Simulation summary

compound, case, functional, remark, potential energy relative to the slab at rest and the projectile at infinity [eV]
bare W(100), "one impact of a neutral 15 eV He atom, incident along the normal, on a line that passes 1.45 Å from W at the top and 1.70 Å from W at the top, slab at 0 K, at the moment of the greatest force on the projectile", r2SCAN meta-GGA, "not checked against measurements; one trajectory, not a mean", 13.53